Computed values

NbHfTi₂C₄ (P4mm), using the Ti₂TaNbC₄ cell parameters | DFT (PBEsol) | phonon-limited in-plane resistivity ρab at 300 K: 18.84 μΩ cm | phonon-limited electrical resistivity ρc at 300 K: 15.05 μΩ cm | λ: 0.417 | 300 K electron mean free path: 8.407 nm
fcc Pt, +2.25% (111) biaxial strain, out-of-plane dimension fixed | r2SCAN meta-GGA | phonon-limited in-plane resistivity ρab at 300 K: 14.28 μΩ cm | phonon-limited electrical resistivity ρc at 300 K: 12.90 μΩ cm | λ: 0.852 | 300 K electron mean free path: 3.987 nm [expt.: unstrained Pt (Fm-3m): electron–phonon coupling constant = 0.6 (empirical, from tunnelling, Tc and specific heat); unstrained Pt (cubic, Fm-3m): resistivity = 10.5 μΩ cm (293 K); unstrained Pt (fcc, Fm-3m): resistivity = 9.8 μΩ cm (273 K)]
MgPt6Al (P4/mmm) | r2SCAN meta-GGA | phonon-limited in-plane resistivity ρab at 300 K: 18.71 μΩ cm | phonon-limited electrical resistivity ρc at 300 K: 19.98 μΩ cm | λ: 0.516 | 300 K electron mean free path: 5.186 nm
Zn₆TiMg₂ (P6/mmm) | r2SCAN meta-GGA | phonon-limited in-plane resistivity ρab at 300 K: 34.93 μΩ cm | phonon-limited electrical resistivity ρc at 300 K: 24.21 μΩ cm | λ: 0.703 | 300 K electron mean free path: 4.154 nm
PdBaP (P6̄m2) | r2SCAN meta-GGA | phonon-limited in-plane resistivity ρab at 300 K: 20.27 μΩ cm | phonon-limited electrical resistivity ρc at 300 K: 582.6 μΩ cm | λ: 0.494 | 300 K electron mean free path: 6.054 nm
Ti₂Si (P6̄2m) | DFT (PBEsol) | phonon-limited in-plane resistivity ρab at 300 K: 65.72 μΩ cm | phonon-limited electrical resistivity ρc at 300 K: 12.93 μΩ cm | λ: 0.171 | 300 K electron mean free path: 8.377 nm
PtAuSrSi₂ (I4̄m2), using the SrAuCuSi₂ cell parameters | DFT (PBEsol) | phonon-limited in-plane resistivity ρab at 300 K: 32.89 μΩ cm | phonon-limited electrical resistivity ρc at 300 K: 21.34 μΩ cm | λ: 0.629 | 300 K electron mean free path: 5.423 nm
PdBaGe₂ (R3̄m) | r2SCAN meta-GGA | phonon-limited in-plane resistivity ρab at 300 K: 32.44 μΩ cm | phonon-limited electrical resistivity ρc at 300 K: 60.53 μΩ cm | λ: 0.473 | 300 K electron mean free path: 6.426 nm
hcp Al (P6₃/mmc) | r2SCAN meta-GGA | phonon-limited in-plane resistivity ρab at 300 K: 2.592 μΩ cm | phonon-limited electrical resistivity ρc at 300 K: 2.192 μΩ cm | λ: 0.435 | 300 K electron mean free path: 21.48 nm [expt.: Al (Fm-3m): resistivity = 2.6 μΩ cm (bulk), resistivity = 2.7 μΩ cm; Al (phase not stated): electron–phonon coupling constant = 0.38 (by McMillan's formula, from Tc and Debye temperature, mu* = 0.1)]
Ga₂Hf₄CN (P3̄m1), using the Ti₄Ga₂CN cell parameters | DFT (PBEsol) | phonon-limited in-plane resistivity ρab at 300 K: 16.75 μΩ cm | phonon-limited electrical resistivity ρc at 300 K: 19.30 μΩ cm | λ: 0.260 | 300 K electron mean free path: 9.726 nm
YCuZnAl (R3m), on the lattice of CaCuZnAl | DFT (PBEsol) | phonon-limited in-plane resistivity ρab at 300 K: 22.69 μΩ cm | phonon-limited electrical resistivity ρc at 300 K: 50.77 μΩ cm | λ: 0.523 | 300 K electron mean free path: 5.859 nm
Y3TeS2 (P-3m1) | DFT (PBEsol) | phonon-limited in-plane resistivity ρab at 300 K: 41.36 μΩ cm | phonon-limited electrical resistivity ρc at 300 K: 58.57 μΩ cm | λ: 0.586 | 300 K electron mean free path: 3.742 nm
IrSrGe₃ (I4mm) | DFT (PBEsol) | phonon-limited in-plane resistivity ρab at 300 K: 29.34 μΩ cm | phonon-limited electrical resistivity ρc at 300 K: 19.75 μΩ cm | λ: 0.366 | 300 K electron mean free path: 8.783 nm
Cu₃Ni₂Ba (P6/mmm) | r2SCAN meta-GGA | phonon-limited in-plane resistivity ρab at 300 K: 18.86 μΩ cm | phonon-limited electrical resistivity ρc at 300 K: 15.34 μΩ cm | λ: 0.242 | 300 K electron mean free path: 9.647 nm
Nb₂Ti₂N₃ (I4/mmm), using the Ti₂Mo₂N₃ cell parameters | r2SCAN meta-GGA | phonon-limited in-plane resistivity ρab at 300 K: 27.28 μΩ cm | phonon-limited electrical resistivity ρc at 300 K: 29.05 μΩ cm | λ: 0.627 | 300 K electron mean free path: 4.224 nm
RuYPO (P4/nmm) | r2SCAN meta-GGA | phonon-limited in-plane resistivity ρab at 300 K: 32.24 μΩ cm | phonon-limited electrical resistivity ρc at 300 K: 1494 μΩ cm | λ: 0.406 | 300 K electron mean free path: 6.059 nm